DFT results

AgN₂P (space group No. 122)
functional: GGA-PBEsol
Debye temperature from elastic constants: 543.3 K